First-principles data

platinum on the (111) face of iridium at 90 °C by VASP (RPBE) => minimum exchange energy with the second layer 0.46 eV, desorption temperature T_des 310 K, CO* coverage 0.25 ML
HfPd (space group Pmma, orthorhombic), (0 0 1) facet by r2SCAN+rVV10 => specific surface energy 1.86 J m⁻²
TaOCl2 (space group C2/m) by r2SCAN+rVV10 => magnetization M 0.00 μB/atom
Pb2BiF7 (space group I4, tetragonal), element: F, temperature: 800, vacancies: 4 by PET-MAD corrected by r2SCAN, by classical dynamics => log10 of the F tracer diffusion coefficient (or its upper bound) at 800 K with 4% F vacancies, from MD with a DFT-corrected potential -5.45 cm²/s, log₁₀ σ_F (ionic, 800 K, 4% of F sites vacant, MD with DFT-corrected potential, value or upper limit) -0.40 S/cm
F-Si(O)-S-Si-OH surface dimer by PBE => sum of the strain and steric energies 0.81 eV per dimer, ionization energy EI 5.82 eV
hexagonal La2O3 (space group P-3m1), (01-11) surface by r2SCAN => specific surface energy 0.76 J m⁻²
200 nm grain size Cu–0.075% Zr with Σ5(310) CSL boundaries by PBE activation and segregation energies in a Korhonen-type stress, solute and void model => log10 hours to failure 6.40
Bi3ReO8 (space group I213, cubic) by r2SCAN => magnetization M 0.00 μB/atom
Si: silicon with 1 As added and 3 Si removed, in charge state −1, structure 69b827 by our DFT code (PBEsol) => energy relative to the initial configuration -0.28 eV
Er3Ni2Bi3 (space group Imm2, orthorhombic) by PBEsol (remark: 4f moments left out) => magnetization M 0.00 μB/atom
Hf3Si5 on Si, 2/3 Ga in plane 2, doped to 3 × 10²⁰ cm⁻³ by our DFT code (r2SCAN) => electron barrier Φe 0.497 eV, depth of EF in the slab's own bands 0.00 eV, log₁₀ ρc,p -8.88 Ω cm²
CaTiB4 (space group P6/mmm) by PBE => ρ 3.56 g/cm³, formation energy with respect to competing phases 99 meV per atom, E_coh 5.96 eV/atom, electronic density of states at the Fermi level N(EF) 0.35 per eV per atom
Hf2P3S (space group P4/nmm, tetragonal) by r2SCAN+rVV10 => ρ 8.14 g/cm³, E_coh 5.70 eV/atom, electronic density of states at the Fermi level N(EF) 0.231 per eV per atom
WS2, doped with 10^18.7 cm⁻³ Ta, grown at 700 °C with anion share 0.1 by VASP (PBEsol with hybrid band edges) (remark: in holes, at the solubility limit) => log10 doping limit (cm⁻³) 19.70
ScNiP (space group Pnma, orthorhombic) by r2SCAN => ρ 5.39 g/cm³, formation energy with respect to competing phases -68 meV per atom, E_coh 5.30 eV/atom, electronic density of states at the Fermi level N(EF) 0.05 per eV per atom
La2RhGa (space group Amm2, orthorhombic) by r2SCAN => enthalpy of formation -0.71 eV/atom